Computed values

When the gas-phase reaction ZnMe(OMe) → Zn(OMe) + Me is calculated with a collision-limit estimate on ωB97M(2)//PBE0-D3(BJ) (remark: not checked against measurements), the log10 of the upper-bound first-order rate constant (s⁻¹) in the high-pressure limit at 200 °C is -17.6, the log10 of the upper-bound first-order rate constant (s⁻¹) in the high-pressure limit at 300 °C is -11.4 and the log10 of the upper-bound first-order rate constant (s⁻¹) in the high-pressure limit at 400 °C is -7.1.

We ran a collision-limit estimate on r2SCAN-D4//PBE0-D3(BJ) on the gas-phase reaction MoO2F2 → MoO2F + F (remark: not checked against measurements) and found that its log10 of the upper-bound first-order rate constant (s⁻¹) in the high-pressure limit at 200 °C is -44.3, its log10 of the upper-bound first-order rate constant (s⁻¹) in the high-pressure limit at 300 °C is -33.5 and its log10 of the upper-bound first-order rate constant (s⁻¹) in the high-pressure limit at 400 °C is -25.9.

We ran a collision-limit estimate on ωB97M-V//PBE0-D3(BJ) on the gas-phase reaction [YPh3]2 → 2 YPh3 (remark: not checked against measurements) and found that its log10 of the upper-bound first-order rate constant (s⁻¹) in the high-pressure limit at 200 °C is -13.0, its log10 of the upper-bound first-order rate constant (s⁻¹) in the high-pressure limit at 300 °C is -6.9 and its log10 of the upper-bound first-order rate constant (s⁻¹) in the high-pressure limit at 400 °C is -2.7.

We ran a collision-limit estimate on PBE0-D3(BJ) on the gas-phase reaction Ta(OH)2 → Ta(OH) + OH (remark: not checked against measurements; a ground state's spin is unsure; spin-orbit coupling is treated only roughly) and found that its log10 of the upper-bound first-order rate constant (s⁻¹) in the high-pressure limit at 200 °C is -43.5, its log10 of the upper-bound first-order rate constant (s⁻¹) in the high-pressure limit at 300 °C is -32.9 and its log10 of the upper-bound first-order rate constant (s⁻¹) in the high-pressure limit at 400 °C is -25.5.

When the gas-phase reaction InCl2(NC4H8) → InCl2 + NC4H8 (NC4H8: pyrrolidino) is calculated with a collision-limit estimate on ωB97M-V//PBE0-D3(BJ) (remark: not checked against measurements), the log10 of the upper-bound first-order rate constant (s⁻¹) in the high-pressure limit at 200 °C is -5.5, the log10 of the upper-bound first-order rate constant (s⁻¹) in the high-pressure limit at 300 °C is -1.1 and the log10 of the upper-bound first-order rate constant (s⁻¹) in the high-pressure limit at 400 °C is 2.0.

We ran a collision-limit estimate on ωB97M(2)//PBE0-D3(BJ) on the gas-phase reaction MgCp(SH) → MgCp + SH (remark: not checked against measurements) and found that its log10 of the upper-bound first-order rate constant (s⁻¹) in the high-pressure limit at 200 °C is -22.1, its log10 of the upper-bound first-order rate constant (s⁻¹) in the high-pressure limit at 300 °C is -15.4 and its log10 of the upper-bound first-order rate constant (s⁻¹) in the high-pressure limit at 400 °C is -10.7.

We ran a collision-limit estimate on PBE0-D3(BJ) on the gas-phase reaction Hf(NHMe)(OMe)3 → Hf(OMe)3 + NHMe (remark: not checked against measurements) and found that its log10 of the upper-bound first-order rate constant (s⁻¹) in the high-pressure limit at 200 °C is -21.5, its log10 of the upper-bound first-order rate constant (s⁻¹) in the high-pressure limit at 300 °C is -14.1 and its log10 of the upper-bound first-order rate constant (s⁻¹) in the high-pressure limit at 400 °C is -8.9.

When the gas-phase reaction Y(hmds)3 → Y(hmds)2 + hmds (hmds: bis(trimethylsilyl)amido) is calculated with a collision-limit estimate on r2SCAN-D4//PBE0-D3(BJ) (remark: not checked against measurements; the functionals disagree widely), the log10 of the upper-bound first-order rate constant (s⁻¹) in the high-pressure limit at 200 °C is -28.3, the log10 of the upper-bound first-order rate constant (s⁻¹) in the high-pressure limit at 300 °C is -19.4 and the log10 of the upper-bound first-order rate constant (s⁻¹) in the high-pressure limit at 400 °C is -13.1.

When the gas-phase reaction [Al(SiMe3)3]2 → 2 Al(SiMe3)3 is calculated with a collision-limit estimate on ωB97M(2)//PBE0-D3(BJ) (remark: not checked against measurements), the log10 of the upper-bound first-order rate constant (s⁻¹) in the high-pressure limit at 200 °C is 12.1.

We ran a collision-limit estimate on CCSD(T)//PBE0-D3(BJ) on the gas-phase reaction TiCl3(OtBu) → TiCl2(OtBu) + Cl (remark: not checked against measurements) and found that its log10 of the upper-bound first-order rate constant (s⁻¹) in the high-pressure limit at 200 °C is -25.7, its log10 of the upper-bound first-order rate constant (s⁻¹) in the high-pressure limit at 300 °C is -18.2 and its log10 of the upper-bound first-order rate constant (s⁻¹) in the high-pressure limit at 400 °C is -12.9.

When the gas-phase reaction [InEtCl2]2 → 2 InEtCl2 is calculated with a collision-limit estimate on CCSD(T)//PBE0-D3(BJ) (remark: not checked against measurements), the log10 of the upper-bound first-order rate constant (s⁻¹) in the high-pressure limit at 200 °C is 4.6, the log10 of the upper-bound first-order rate constant (s⁻¹) in the high-pressure limit at 300 °C is 7.3 and the log10 of the upper-bound first-order rate constant (s⁻¹) in the high-pressure limit at 400 °C is 9.2.

We ran a collision-limit estimate on ωB97M(2)//PBE0-D3(BJ) on the gas-phase reaction GaCl2I → GaClI + Cl (remark: not checked against measurements) and found that its log10 of the upper-bound first-order rate constant (s⁻¹) in the high-pressure limit at 200 °C is -26.5, its log10 of the upper-bound first-order rate constant (s⁻¹) in the high-pressure limit at 300 °C is -18.9 and its log10 of the upper-bound first-order rate constant (s⁻¹) in the high-pressure limit at 400 °C is -13.6.

When the gas-phase reaction AlH2(SMe) → AlH2 + SMe is calculated with a collision-limit estimate on r2SCAN-D4//PBE0-D3(BJ) (remark: not checked against measurements), the log10 of the upper-bound first-order rate constant (s⁻¹) in the high-pressure limit at 200 °C is -22.5, the log10 of the upper-bound first-order rate constant (s⁻¹) in the high-pressure limit at 300 °C is -15.5 and the log10 of the upper-bound first-order rate constant (s⁻¹) in the high-pressure limit at 400 °C is -10.5.

We ran a collision-limit estimate on ωB97M-V//PBE0-D3(BJ) on the gas-phase reaction Cu(NEtMe) → Cu + NEtMe (remark: not checked against measurements) and found that its log10 of the upper-bound first-order rate constant (s⁻¹) in the high-pressure limit at 200 °C is -4.3, its log10 of the upper-bound first-order rate constant (s⁻¹) in the high-pressure limit at 300 °C is -0.7 and its log10 of the upper-bound first-order rate constant (s⁻¹) in the high-pressure limit at 400 °C is 1.8.

We ran a collision-limit estimate on PBE0-D3(BJ) on the gas-phase reaction CoCp(C2H4)(CO) → CoCp(C2H4) + CO (remark: not checked against measurements) and found that its log10 of the upper-bound first-order rate constant (s⁻¹) in the high-pressure limit at 200 °C is 6.9, its log10 of the upper-bound first-order rate constant (s⁻¹) in the high-pressure limit at 300 °C is 8.9 and its log10 of the upper-bound first-order rate constant (s⁻¹) in the high-pressure limit at 400 °C is 10.4.

When the gas-phase reaction WF6(NH3) → WF6 + NH3 is calculated with a collision-limit estimate on CCSD(T)//PBE0-D3(BJ) (remark: not checked against measurements; at the collision or kT/h limit), the log10 of the upper-bound first-order rate constant (s⁻¹) in the high-pressure limit at 300 °C is 13.1.